Computed values

optB88-vdW//rev-vdW-DF2 gives NH2NH* on p-cymene-precovered Ru(10-15) (0.6 cymene/nm²) (1.69 nm² cell, cymene: p-cymene) (remark: the same calculation in rev-vdW-DF2 missed its lab check on clean surfaces; the search may have missed a lower arrangement of the layer; the clean surface was searched harder than the layer; the clean surface's cell may differ in width) an adsorption energy relative to that on the clean surface (positive = destabilized) of 0.32 eV.
RPBE//rev-vdW-DF2 predicts that adsorbed CHOH on Mo(110) with preadsorbed CO at 7.1 per nm² (1.12 nm² cell) (remark: the same calculation in rev-vdW-DF2 missed its lab check on clean surfaces; an adsorbed state may be short-lived) has an adsorption energy relative to that on the clean surface (positive = destabilized) of 0.41 eV.
RPBE//rev-vdW-DF2 predicts that OH_ad on the iridium (211) facet already bearing Cp ligands at a surface density of 1.6 nm⁻² (1.82 nm² cell) (remark: the same calculation in rev-vdW-DF2 missed its lab check on clean surfaces; the clean surface's cell may differ in width) has an adsorption energy relative to that on the clean surface (positive = destabilized) of 0.11 eV.